Calculated properties

compound  system  functional  remark  outward kinetic energy left to the F once it has escaped (estimated after a recoil of 5.804 eV) [eV]  outward kinetic energy left to the F once it has escaped (estimated after a recoil of 7.356 eV) [eV]
initially bare diamond(100), with symmetric dimers (2×1), then modified (added F: 2.0 per nm²)  recoil ejection of F from the surface, kick along the outward normal to the F atom, which has 1 F-C bond to the surface and is outermost, 1.01 nm² cell at 0 K  r²SCAN molecular dynamics  not checked against measurements  0.26  1.92